Simulation summary

crystal	case	functional	remark	result
β-Si3N4(10-10) with 4.5 NH2 and 4.5 NH per nm²	Si atom (bonded to 2 H and 2 Cl, and to 2 N of the surface) of intact adsorbed SiH2Cl2, coverage 0.76 per nm²	r2SCAN ΔSCF on r2SCAN+rVV10 geometries	its lab check passed, but had no case like this	core-level Si 2p3/2 binding energy (from the vacuum level of the adsorbate-free surface, calibrated to one measured line) 105.38 eV; core-level Si 2p3/2 binding-energy shift (relative to the substrate's own line) -0.18 eV; initial-state part of the Si 2p3/2 shift (relative to the substrate's own line) -0.11 eV; final-state (screening) part of the Si 2p3/2 shift (relative to the substrate's own line) -0.07 eV
clean NiSi(010) surface (indexed in Pnma with b as the shortest axis)	surface Si atom (bonded to 4 Ni and Si, and to O of the adsorbate; 0.1 Å above the adsorbate-free surface's top heavy atom; one of 2 alike) beside intact adsorbed Ti(OiPr)4, coverage 0.44 per nm²	RPBE ΔSCF on r2SCAN+rVV10 geometries	its lab check passed, but had no case like this; the thin slab distorts; the surface is metastable, as it has a lower form; partly dissociated, with a bond stretched by over 18%	core-level Si 2p3/2 binding energy (from the Fermi level, calibrated to one measured line) 100.04 eV; core-level Si 2p3/2 binding-energy shift (relative to the substrate's own line) 0.36 eV
clean C54-TiSi2(001) slab	surface Si atom (bonded to Si and 4 Ti, and to Mo of the adsorbate; 0.1 Å below the adsorbate-free surface's top heavy atom) beside intact adsorbed MoOCl4, coverage 0.64 per nm²	r2SCAN ΔSCF on r2SCAN+rVV10 geometries	its lab check passed, but had no case like this; the thin slab distorts; the surface is metastable, as it has a lower form; partly dissociated, with a bond stretched by over 18%; at best metastable, as a reacted form is lower	core-level Si 2p3/2 binding energy (from the Fermi level, calibrated to one measured line) 99.13 eV; core-level Si 2p3/2 binding-energy shift (relative to the substrate's own line) 0.15 eV; initial-state part of the Si 2p3/2 shift (relative to the substrate's own line) 0.16 eV; final-state (screening) part of the Si 2p3/2 shift (relative to the substrate's own line) -0.01 eV
Si0.5Ge0.5(100)-2×1 with 1 ML of H (one on every dimer atom)	Si atom (in Cl5Si2; bonded to 3 Cl and Si) of the adsorbed product of the step Si-H* + Si2Cl6 → Si-Si(SiCl3)Cl2* + HCl (SiCl3 = trichlorosilyl), coverage 0.82 per nm²	r2SCAN ΔSCF on r2SCAN+rVV10 geometries	its lab check passed, but had no case like this; one random arrangement of the alloy; the product may have lower forms	core-level Si 2p3/2 binding energy (from the vacuum level of the adsorbate-free surface, calibrated to one measured line) 107.42 eV; core-level Si 2p3/2 binding-energy shift (relative to the substrate's own line) 3.47 eV; initial-state part of the Si 2p3/2 shift (relative to the substrate's own line) 2.16 eV; final-state (screening) part of the Si 2p3/2 shift (relative to the substrate's own line) 1.31 eV